Calculated properties

According to vdW-DF-cx, a neutral Va(Co) center in 2H-silver cobaltite (32-atom simulation cell) has a net magnetic moment of the simulation cell (spin only) of 2.986 Bohr magnetons and a maximum local spin moment of 0.538 Bohr magnetons. According to vdW-DF, a neutral Va(Mo) center in alpha-disodium molybdate (28-atom simulation cell) has a net magnetic moment of the simulation cell (spin only) of 6 Bohr magnetons and a maximum local spin moment of 1.454 Bohr magnetons. According to GGA-PBE, a neutral Va(N) center (site 1 of 4) in GeSi2N4 (#11) (28-atom simulation cell) has a net magnetic moment of the simulation cell (spin only) of 0.961 Bohr magnetons and a maximum local spin moment of 0.399 Bohr magnetons. At the GGA-PBEsol level, a neutral Al vacancy (site 2 of 2) in Al5GaN6 (P31m) (36-atom cell) shows a net magnetic moment of the simulation cell (spin only) of 3 Bohr magnetons and a maximum local spin moment of 0.426 Bohr magnetons. According to SCAN, a neutral Va(Sr) center in Sr2Ta2O7 (strontium pyrotantalate) (#227) (44-atom simulation cell) has a net magnetic moment of the simulation cell (spin only) of 2 Bohr magnetons and a maximum local spin moment of 0.383 Bohr magnetons. According to r2SCAN+D3(BJ), a Sb(Se) center (site 2 of 3) in ordered W0.5Mo0.5S1.25Se0.75 (#156) (16.7% Sb doping) (remark: doubtful: the moment doesn't fit the electron count, so bands are partly filled on this k-mesh) has a net magnetic moment of the simulation cell (spin only) of 0.656 Bohr magnetons and a maximum local spin moment of 0.408 Bohr magnetons. At the GGA-PBE level, a neutral Si(S) center in MgAg2SiS4 (#82) (32-atom simulation cell) shows a net magnetic moment of the simulation cell (spin only) of 2 Bohr magnetons and a maximum local spin moment of 0.909 Bohr magnetons. At the r²SCAN level, a neutral Cu(i) center in cubic barium dichloride (24-atom simulation cell) shows a net magnetic moment of the simulation cell (spin only) of 1 Bohr magnetons and a maximum local spin moment of 0.263 Bohr magnetons. According to r²SCAN, a neutral Va(W) center (next to 6 Se) in ordered W0.75Mo0.25SeTe (#156) (36-atom simulation cell) (remark: doubtful: the moment doesn't fit the electron count, so bands are partly filled on this k-mesh) has a net magnetic moment of the simulation cell (spin only) of 0.884 Bohr magnetons and a maximum local spin moment of 0.081 Bohr magnetons. According to r²SCAN, an Au(Zn) center in Mg2ZnO3 (#10) (1 of 8 replaced) has a net magnetic moment of the simulation cell (spin only) of 1 Bohr magnetons and a maximum local spin moment of 0.447 Bohr magnetons. At the GGA-PBE level, an As(O) center in Sc2O3 (scandium sesquioxide) (#167) (1 of 24 replaced) shows a net magnetic moment of the simulation cell (spin only) of 1 Bohr magnetons and a maximum local spin moment of 0.308 Bohr magnetons. According to GGA-PBEsol, a Pd(Co) center in Co2B (dicobalt boride) (#140) (25% Pd doping) (remark: doubtful) has a net magnetic moment of the simulation cell (spin only) of 3.228 Bohr magnetons. According to GGA-PBE, a Se(Cl) center in cubic strontium dichloride (25% Se doping) has a net magnetic moment of the simulation cell (spin only) of 1 Bohr magnetons and a maximum local spin moment of 0.461 Bohr magnetons. At the r²SCAN level, a Cl(O) center (4-fold site) in Li2GeO3 (lithium metagermanate) (#36) (1 of 18 replaced) shows a net magnetic moment of the simulation cell (spin only) of 1 Bohr magnetons and a maximum local spin moment of 0.152 Bohr magnetons. According to GGA-PBEsol, a N(S) center in MnS (manganous sulfide) (#166) (1 of 14 replaced) (remark: doubtful) has a net magnetic moment of the simulation cell (spin only) of 0.001 Bohr magnetons and a maximum local spin moment of 3.539 Bohr magnetons. According to r2SCAN+D3(BJ)-ATM, a N(O) center (site 5 of 6) in MgSnO2 (#8) (1 of 16 replaced) has a net magnetic moment of the simulation cell (spin only) of 1 Bohr magnetons and a maximum local spin moment of 0.194 Bohr magnetons.